Calculated properties

- LiSnBr₃ [R3c]: r²SCAN formation energy -1.18 eV per atom